| Formula | Symmetry | System | Theory | Remark | Result |
|---|---|---|---|---|---|
| cubic Ta6PdGa | Pm-3, no. 200 | - | r²SCAN | - | calculated density 15.17 g/cm³; average nearest-neighbor distance ⟨d_NN⟩ 2.652 Å; a 5.169 Å; mean distance between the tantalum site and the 14 closest atoms 3.004 Å |
| rhombohedral Ge4SeF6 | R3, no. 146 | - | r²SCAN+rVV10 | - | calculated density 4.202 g/cm³; average nearest-neighbor distance ⟨d_NN⟩ 1.952 Å; a 8.369 Å; c-axis length 9.451 Å; mean distance between the selenium site and the 3 closest atoms 2.596 Å |
| rhombohedral CdCr2VO6 | R3, no. 146 | R3 order with 38% unlike pairs | r²SCAN | - | calculated density 5.796 g/cm³; average nearest-neighbor distance ⟨d_NN⟩ 1.952 Å; a 5.131 Å; c-axis length 27.40 Å |
| rhombohedral Cu2ScInO4 | R-3m, no. 166 | - | HSE06 | - | calculated density 5.499 g/cm³; average nearest-neighbor distance ⟨d_NN⟩ 1.913 Å; a 3.265 Å; c-axis length 68.85 Å; mean distance between the scandium site and the 6 closest atoms 2.131 Å |
| CdPbPSb | I212121 | - | r²SCAN | - | calculated density 6.220 g/cm³; average nearest-neighbor distance ⟨d_NN⟩ 2.672 Å; a 6.227 Å; b-axis lattice constant 6.351 Å; c-axis length 12.75 Å; mean distance between the phosphorus site and the 4 closest atoms 2.637 Å |
| Ag3BiO4 | P-43m | - | r²SCAN | - | calculated density 7.158 g/cm³; average nearest-neighbor distance ⟨d_NN⟩ 2.147 Å; a 5.173 Å |
| trigonal SnTiMoSe6 | P3m1, no. 156 | - | r²SCAN+rVV10 | - | calculated density 5.929 g/cm³; average nearest-neighbor distance ⟨d_NN⟩ 2.599 Å; a 3.594 Å; mean distance between the titanium site and the 6 closest atoms 2.563 Å |
| cubic TiVFeCo | F-43m, no. 216 | +0.8% biaxial strain in the (001) plane | r²SCAN | doubtful | calculated density 6.945 g/cm³; average nearest-neighbor distance ⟨d_NN⟩ 2.550 Å; d_min(V–first shell) 2.550 Å; first-shell V bond distance (max.) 2.550 Å; strain component in the direction normal to (001) -0.499 % |